| compound | case | theory | remark | result |
|---|---|---|---|---|
| amorphous In-Ga-O with In:Ga = 1:2 | O atom (bonded to 1 In and 2 Ga; to 2 In and 2 Ga without the defect; 2.89 Å from the defect) at an O vacancy (charge 0; the missing O was bonded to 1 In and 2 Ga; nearest metals Ga at 1.7 Å, In at 1.8 Å, Ga at 2.4 Å, Ga at 3.4 Å and Ga at 3.4 Å) | HSE06 on r2SCAN geometries | such values missed their lab check; a learned potential made the glass; it may ionize in a larger cell | nuclear quadrupole coupling constant C_Q of ¹⁷O -3.27 MHz |
| amorphous Ga-Zn-O with Ga:Zn = 2:1 | O atom (bonded to 2 Ga and 1 Zn; 3.46 Å from the defect) at an O vacancy (charge +2; the missing O was bonded to 3 Ga; nearest metals Ga at 2.3 Å, Ga at 2.4 Å, Ga at 2.7 Å, Zn at 2.9 Å and Ga at 3.1 Å) | LAK on r2SCAN geometries | such values missed their lab check; a learned potential made the glass; includes a lasting rearrangement of the glass | nuclear quadrupole coupling constant C_Q of ¹⁷O -6.14 MHz |
| amorphous Ga-Zn oxide (Ga:Zn = 1:2) | O atom (bonded to 1 Ga and 2 Zn; 3.46 Å from the defect) at an O vacancy holding one H (charge +1; as H on metal; the missing O was bonded to 4 Zn; nearest metals Zn at 1.7 Å, Zn at 2.0 Å, Zn at 2.2 Å, Zn at 2.7 Å and Zn at 3.2 Å) | LAK on r2SCAN geometries | such values missed their lab check; a learned potential made the glass | nuclear quadrupole coupling constant C_Q of ¹⁷O 5.13 MHz |
| amorphous indium gallium zinc oxide with an atomic ratio of In:Ga:Zn = 1:3:6 | O atom (bonded to 1 In, 1 Ga and 1 Zn; 2.65 Å from the defect) at interstitial H (charge +1; as a hydroxyl; nearest metals Ga at 2.5 Å, Zn at 2.6 Å, In at 3.0 Å, Zn at 3.0 Å and Zn at 3.1 Å) | LAK on r2SCAN geometries | such values missed their lab check; a learned potential made the glass | nuclear quadrupole coupling constant C_Q of ¹⁷O 4.08 MHz |
| amorphous Ga-Zn-O with Ga:Zn = 5:1 | O atom (of a hydroxyl; neighbours Ga at 1.89 Å (which has 4 O), Ga at 1.94 Å (4 O); H at 0.968 Å; 0.97 Å from the defect) at interstitial H (charge +1; as a hydroxyl; nearest metals Ga at 2.5 Å, Ga at 2.6 Å, Ga at 3.1 Å, Ga at 3.4 Å and Ga at 3.5 Å) | r2SCAN | such values missed their lab check; a learned potential made the glass | nuclear quadrupole coupling constant C_Q of ¹⁷O 8.29 MHz; EFG asymmetry parameter η 0.62 |
| amorphous indium gallium zinc oxide with an atomic ratio of In:Ga:Zn = 2:1:2 | O atom (bonded to 1 In, 1 Ga and 1 Zn; to 2 In, 1 Ga and 1 Zn without the defect; 2.38 Å from the defect) at an O vacancy holding one H (charge +1; as H on metal; the missing O was bonded to 2 In and 1 Zn; nearest metals In at 2.1 Å, Zn at 2.5 Å, Zn at 2.6 Å, In at 2.7 Å and Zn at 3.2 Å) | r2SCAN | such values missed their lab check; a learned potential made the glass | nuclear quadrupole coupling constant C_Q of ¹⁷O 4.37 MHz; EFG asymmetry parameter η 0.60 |
| amorphous Ga₂O₃ | O atom (bonded to 3 Ga at 1.86 to 1.92 Å) (the lower in coupling of 2 such), pristine, quenched model 6 | LAK on r2SCAN geometries | such values missed their lab check; a learned potential made the glass | nuclear quadrupole coupling constant C_Q of ¹⁷O 5.43 MHz |
| amorphous In-Ga-Zn oxide (In:Ga:Zn = 4:2:3) | O atom (neighbours Zn at 1.90 Å (which has 4 O), Zn at 1.94 Å (5 O), In at 2.23 Å (5 O); 2.6 Å from the defect) at interstitial H (charge -1; as H on metal; nearest metals Zn at 1.6 Å, In at 2.0 Å, Zn at 2.7 Å, Zn at 2.8 Å and Zn at 3.1 Å) | HSE06 on r2SCAN geometries | such values missed their lab check; a learned potential made the glass; usually not the lowest form at this charge; includes a lasting rearrangement of the glass; the sign means little, as η is near 1 | nuclear quadrupole coupling constant C_Q of ¹⁷O 2.45 MHz; EFG asymmetry parameter η 0.95 |
| amorphous indium gallium zinc oxide with an atomic ratio of In:Ga:Zn = 5:1:3 | O atom (bonded to 2 In and 1 Zn; 3.59 Å from the defect) at an O vacancy holding two H (charge +2; as one H on metal and a hydroxyl; the missing O was bonded to 2 In and 2 Zn; nearest metals In at 1.9 Å, Zn at 2.1 Å, Zn at 2.2 Å, In at 2.6 Å and Zn at 3.7 Å) | HSE06 on r2SCAN geometries | such values missed their lab check; a learned potential made the glass | nuclear quadrupole coupling constant C_Q of ¹⁷O 4.85 MHz |
| amorphous In-Ga-O with In:Ga = 1:1 | O atom (bonded to 2 In and 1 Ga; 3.63 Å from the defect) at interstitial H (charge -1; as a hydroxyl; nearest metals In at 2.5 Å, In at 2.5 Å, In at 2.6 Å, In at 2.8 Å and Ga at 3.0 Å) | LAK on r2SCAN geometries | such values missed their lab check; a learned potential made the glass; metals trap two of the electrons, and in HSE06 such forms are almost never as stable as charge +1; includes a lasting rearrangement of the glass; the sign means little, as η is near 1 | nuclear quadrupole coupling constant C_Q of ¹⁷O -4.29 MHz |
| amorphous InGaZnO4 (cooled at 3 K/ps) | O atom (bonded to 1 In, 1 Ga and 1 Zn; 3.90 Å from the defect) at an O vacancy holding two H (charge +2; as one H on metal and a hydroxyl; the missing O was bonded to 2 In and 2 Zn; nearest metals In at 2.1 Å, In at 2.1 Å, Zn at 2.2 Å, Zn at 2.5 Å and Ga at 3.4 Å) | LAK on r2SCAN geometries | such values missed their lab check; a learned potential made the glass | nuclear quadrupole coupling constant C_Q of ¹⁷O -2.78 MHz |
| amorphous In-Ga-O with In:Ga = 3:1 | O atom (bonded to 2 In and 1 Ga at 1.95 to 2.09 Å), pristine, quenched model 8 | LAK on r2SCAN geometries | such values missed their lab check; a learned potential made the glass | nuclear quadrupole coupling constant C_Q of ¹⁷O 3.67 MHz |
| amorphous In-Ga-Zn oxide (In:Ga:Zn = 3:2:1) | O atom (bonded to 3 In and 1 Ga at 2.00 to 2.19 Å), defect-free, quenched sample 6 | LAK on r2SCAN geometries | such values missed their lab check; a learned potential made the glass; the sign means little, as η is near 1 | nuclear quadrupole coupling constant C_Q of ¹⁷O 3.05 MHz |
| amorphous In-Ga-O with In:Ga = 1:5 | O atom (bonded to 1 In and 2 Ga; 2.96 Å from the defect) at an O vacancy (charge 0; the missing O was bonded to 4 Ga; nearest metals Ga at 1.9 Å, Ga at 1.9 Å, Ga at 2.4 Å, Ga at 2.8 Å and Ga at 3.1 Å) | LAK on r2SCAN geometries | such values missed their lab check; a learned potential made the glass; includes a lasting rearrangement of the glass | nuclear quadrupole coupling constant C_Q of ¹⁷O 6.39 MHz |
| amorphous indium gallium zinc oxide with an atomic ratio of In:Ga:Zn = 5:1:6 | O atom (bonded to 2 In, 1 Ga and 1 Zn; 3.26 Å from the defect) at interstitial H (charge -1; as a hydroxyl; nearest metals Zn at 2.3 Å, Zn at 2.6 Å, In at 2.7 Å, In at 2.9 Å and In at 2.9 Å) | LAK on r2SCAN geometries | such values missed their lab check; a learned potential made the glass; it may ionize in a larger cell; metals trap two of the electrons, and in HSE06 such forms are almost never as stable as charge +1; includes a lasting rearrangement of the glass | nuclear quadrupole coupling constant C_Q of ¹⁷O -2.85 MHz |
| amorphous In₂O₃ | O atom (bonded to 4 In; 3.06 Å from the defect) at an O vacancy holding two H (charge +2; as one H on metal and a hydroxyl; the missing O was bonded to 4 In; nearest metals In at 2.0 Å, In at 2.3 Å, In at 2.4 Å, In at 2.9 Å and In at 4.0 Å) | r2SCAN | such values missed their lab check; a learned potential made the glass; the sign means little, as η is near 1 | nuclear quadrupole coupling constant C_Q of ¹⁷O -3.08 MHz; EFG asymmetry parameter η 0.99 |